DFT results

Calculations on the (110) surface of LaYRuCu [#216] (7.3-Å-thick slab) with DFT-PBEsol yield a D(E) averaged from about 0.2 eV below to about 0.2 eV above EF of 0.711 states/eV per atom.

With DFT-PBEsol, we obtain for the (100) surface of Zr2PdSi2 [Immm] (5.7 Å film) a D(E) averaged from about 0.2 eV below to about 0.2 eV above EF of 0.678 states/eV per atom.

With DFT-r2SCAN, we obtain for the (110) surface of Ta5Ru3 [P4/mmm] (11.2 Å film) a D(E) averaged from about 0.2 eV below to about 0.2 eV above EF of 0.754 states/eV per atom.

Calculations on the (010) surface of Zr2Mo3Ge4 [P21/c] (10.2 Å film) with DFT-HSE06 yield a D(E) averaged from about 0.2 eV below to about 0.2 eV above EF of 0.397 states/eV per atom.

Calculations on W3Mo2Ni [Amm2] with HISS yield a D(E) averaged from about 0.2 eV below to about 0.2 eV above EF of 0.390 states/eV per atom.

With r2SCAN+D3(BJ)-ATM, we obtain for the (110) surface of Sc₂O [#141] (10.8-Å-thick slab) a D(E) averaged from about 0.2 eV below to about 0.2 eV above EF of 0.767 states/eV per atom.

Calculations on the (100) surface of La₄Cu₂O [#139] (7.4-Å-thick slab) with HISS yield a D(E) averaged from about 0.2 eV below to about 0.2 eV above EF of 0.791 states/eV per atom.

With DFT-HSE06, we obtain for Au (gold) [#166] a D(E) averaged from about 0.2 eV below to about 0.2 eV above EF of 0.252 states/eV per atom and an avg. Fermi velocity vF of 14.93 10⁵ m/s.

With r2SCAN+SOC, we obtain for the (110) surface of TaW₂Mo₈ [#12] (12.4-Å-thick slab) a D(E) averaged from about 0.2 eV below to about 0.2 eV above EF of 0.673 states/eV per atom.

Calculations on the (100) surface of BaPd2GaSb [P4/nmm] (6.9 Å film) with DFT (LDA) yield a D(E) averaged from about 0.2 eV below to about 0.2 eV above EF of 0.798 states/eV per atom.

Calculations on the (110) surface of Au₄Ag₄Sn [#139] (18.9-Å-thick slab) with OFR2 (remark: doubtful) yield a D(E) averaged from about 0.2 eV below to about 0.2 eV above EF of 0.302 states/eV per atom.

Calculations on the (0001) surface of Au3SnBi3 [R-3] (11.3 Å film) with PBEsol+D3(BJ) (remark: doubtful) yield a D(E) averaged from about 0.2 eV below to about 0.2 eV above EF of 0.503 states/eV per atom.

With rVV10, we obtain for the (0001) surface of UPt₃ [#194] (9.9-Å-thick slab) a D(E) averaged from about 0.2 eV below to about 0.2 eV above EF of 1.315 states/eV per atom, a spin polarization around the Fermi energy of 78.16 % and a largest on-site spin moment of 1.831 μ_B.

Calculations on YTe₂ [#129] with r2SCAN+SOC yield a D(E) averaged from about 0.2 eV below to about 0.2 eV above EF of 0.166 states/eV per atom.

With PBEsol+SOC, we obtain for the (100) surface of YFePdSi2 [I-4m2] (5.9 Å film) (remark: doubtful) a D(E) averaged from about 0.2 eV below to about 0.2 eV above EF of 0.871 states/eV per atom, a largest on-site spin moment of 1.712 μ_B and a magnitude of the largest atomic orbital magnetic moment of 0.057 μ_B.

Calculations on the (100) surface of MgLaPdSi2 [I-4m2] (8.3 Å film) with DFT-HSE06 yield a D(E) averaged from about 0.2 eV below to about 0.2 eV above EF of 0.428 states/eV per atom.